## cubic SrMoO3 [Pm-3m], (110) surface
DFT-r2SCAN results
surface energy: 1.4 J/m²

## Hf$_{2}$Te$_{3}$ [R$\bar{3}$, no. 148], (2$\bar{1}$$\bar{1}$6) facet
r2SCAN+rVV10 results
surface energy: 0.7 J/m²

## AgCuCdSiSe$_{4}$ [I$\bar{4}$, no. 82], (001) facet
DFT-r2SCAN results
surface energy: 0.3 J/m²

## ThTe$_{2}$S [Cmcm, no. 63], (061) facet
r2SCAN+rVV10 results
remark: perhaps lowered by a distortion
surface energy: 0.3 J/m²

## Li$_{4}$CuAgSb$_{2}$ [P$\bar{4}$m2, no. 115], (101) facet
r2SCAN+rVV10 results
surface energy: 0.7 J/m²

## Ac$_{2}$O$_{3}$ [Cmcm, no. 63], (041) facet
DFT-r2SCAN results
surface energy: 0.8 J/m²

## ScGa$_{3}$S$_{6}$ [P$\bar{3}$1c, no. 163], (21$\bar{3}$1) facet
DFT-r2SCAN results
surface energy: 0.3 J/m²

## Y$_{3}$Mg$_{3}$N$_{5}$ [P6$_{3}$/mmc, no. 194], (0001) facet
DFT-r2SCAN results
remark: may be polar
surface energy: 1.8 J/m²

## Cu13Al2SnS16 [I-42m], (112) surface
DFT-r2SCAN results
surface energy: 0.6 J/m²

## Ca$_{3}$InTe$_{4}$ [Pm$\bar{3}$m, no. 221], (210) facet
DFT-r2SCAN results
surface energy: 0.5 J/m²

## TiTaB$_{2}$ [Amm2, no. 38], (111) facet
DFT-r2SCAN results
surface energy: 3.2 J/m²

## PON [Cc, no. 9], (011) facet
DFT-r2SCAN results
remark: may be polar
surface energy: 1.7 J/m²

## pyrochlore Gd$_{2}$Ge$_{2}$O$_{7}$, (211) facet
DFT-r2SCAN results
surface energy: 1.7 J/m²

## Ba4ZnGaN4 [C2/m], (11-1) surface
r2SCAN+rVV10 results
surface energy: 0.7 J/m²

## Ta2Ru4ZnSn [R-3m], (01-15) surface
DFT-r2SCAN results
surface energy: 2.6 J/m²

## Sc2NiS [Cmcm], (010) surface, no spin
DFT-r2SCAN results
surface energy: 0.6 J/m²

## CuCo$_{4}$InSe$_{8}$ [F$\bar{4}$3m, no. 216], (110) facet, no spin
DFT-r2SCAN results
surface energy: 0.9 J/m²

## BeIn$_{4}$Se$_{7}$ [C2, no. 5], (201) facet
DFT-r2SCAN results
surface energy: 0.4 J/m²

## MgGa2GeN4 [Pmn21], (120) surface
DFT-r2SCAN results
surface energy: 1.9 J/m²

## Fe$_{2}$CoNi [Pmmm, no. 47], (102) facet
DFT-r2SCAN results
surface energy: 2.1 J/m²

## Ni2FeO4 [Fd-3m], (311) surface
DFT-r2SCAN results
surface energy: 1.5 J/m²

## In$_{3}$Se$_{4}$ [R$\bar{3}$m, no. 166], (0001) facet
DFT-r2SCAN results
surface energy: 0.0 J/m²

## K$_{4}$Sr$_{3}$Bi(CO$_{3}$)$_{4}$SF$_{3}$ [Pmm2, no. 25], (010) facet
r2SCAN+rVV10 results
surface energy: 0.2 J/m²

## Be$_{2}$W$_{3}$O$_{8}$ [P6$_{3}$mc, no. 186], (11$\bar{2}$0) facet
DFT-r2SCAN results
surface energy: 1.1 J/m²

## rutile-type IrO$_{2}$, (101) facet
DFT-r2SCAN results
surface energy: 2.0 J/m²

## CsGaBr$_{4}$ [Pna2$_{1}$, no. 33], (201) facet
DFT-r2SCAN results
surface energy: 0.1 J/m²

## Sr$_{14}$Ge$_{11}$N$_{6}$ [Pmmn, no. 59], (001) facet
r2SCAN+rVV10 results
surface energy: 0.8 J/m²

## Nd3ON2 [P-3m1], (01-11) surface
DFT-r2SCAN results
surface energy: 1.3 J/m²

## ZnIn2GeN4 [I-42m], (110) surface
r2SCAN+rVV10 results
surface energy: 1.9 J/m²

## Nb$_{3}$SiO$_{6}$F$_{6}$ [Im$\bar{3}$m, no. 229], (100) facet
DFT-r2SCAN results
surface energy: 0.6 J/m²

## Hf$_{2}$CoRhSb$_{2}$ [I$\bar{4}$2d, no. 122], (111) facet, no spin
DFT-r2SCAN results
remark: may be polar
surface energy: 2.0 J/m²

## CdBe4Te5 [P-4m2], (101) surface
r2SCAN+rVV10 results
surface energy: 0.6 J/m²